DFT results

AlB2 [P6/mmm], (10-11) face, 18.3 Å thin film / DFT (LDA) (remark: doubtful: it includes the strain energy of another functional's geometry) / surface energy σ 1.8 J/m²
CaHSBr [P6_3mc], (11-20) face, 8.7 Å thin film / DFT (PBEsol) / surface energy σ 0.3 J/m²
Sc3Hf2NbN6 [C2/m], (010) surface, 14.1 Å film / DFT (PBEsol) / surface energy σ 3.0 J/m²
Rb4HfTe4 [I-42m], (110) face, 15.7 Å thin film / DFT (r2SCAN) / surface energy σ 0.2 J/m²
Ti3S [Cmcm], (110) face, 9.4 Å thin film / WC (remark: doubtful: it includes the strain energy of another functional's geometry) / surface energy σ 2.4 J/m²
güggenite (MgCu2O3), (010) face, 14.0 Å thin film / DFT (r2SCAN) (remark: doubtful: it includes the strain energy of another functional's geometry) / surface energy σ 1.5 J/m²
TiIr2In [P4/mmm], (110) surface, 10.5 Å film / DFT (PBEsol) / surface energy σ 2.0 J/m²
NaFeGe2O6 pyroxene, (001) face, 7.9 Å thin film / MACE-MPA-0 (machine-learned potential) (remark: not the ground state) / surface energy σ 0.9 J/m²